Calculated properties

Calculations on BaPbTi2O6 [P4/mmm] (on the lattice of BaPbSn2O6) with PBEsol (remark: doubtful) yield an effective mass of electrons of 0.69 m0. Calculations on Mg5Cd2O7 [#166] with PBEsol yield an effective mass of electrons of 0.31 m0. With PBE, we obtain for Ge2CO6 [#21] an effective mass of electrons of 0.48 m0. With GLLB-SC, we obtain for In3BP4 [#215] an effective mass of electrons of 0.27 m0. With PBE, we obtain for Zn2SeTe [#156] an effective mass of electrons of 0.10 m0. With PBEsol, we obtain for NaLaPI [#123] (remark: doubtful: the gap is so narrow that the bands may be inverted) an effective mass of electrons of 0.15 m0. Calculations on ZrGeO4 [#119] with PBE yield an effective mass of electrons of 0.62 m0. Calculations on HgZnSiSe2S2 [#81] (biaxially strained by +3% in the (110) plane) with PBE+D3(BJ) yield an effective mass of electrons of 0.19 m0. With r²SCAN, we obtain for ScGa3O6 [#8] (biaxially strained by +1% in the (001) plane) an effective mass of electrons of 0.31 m0. With PBE+D3, we obtain for K2AuCl3 [#164] an effective mass of electrons of 0.58 m0. With LAK, we obtain for MgSc2HfO6 [#44] an effective mass of electrons of 0.86 m0. Calculations on In2GaAlO6 [#146] (-1% [0001] uniaxial strain) with optB88-vdW yield an effective mass of electrons of 0.24 m0. Calculations on FeAsS [P21/c] (+1% biaxial strain in the (100) plane) with PBEsol yield an effective mass of electrons of 2.84 m0. Calculations on Ga5AlN6 [R3] with r²SCAN+D3(BJ) yield an effective mass of electrons of 0.21 m0. With rev-vdW-DF2, we obtain for InScN2 [#156] (+1% [1-100] uniaxial strain) an effective mass of electrons of 0.20 m0. Calculations on beta-tridymite SiO2 (biaxially strained by +0.8% in the (10-10) plane) with r²SCAN yield an effective mass of electrons of 0.60 m0. In the lab, SiO2 (amorphous) shows an electron mass of 0.5 m_e (film, tunnelling effective mass, thermally grown thin oxide, Fowler-Nordheim tunnelling).